DFT results

Co5Mo6Si2 (space group C2/m, monoclinic) | GGA-PBEsol | B_0 288 GPa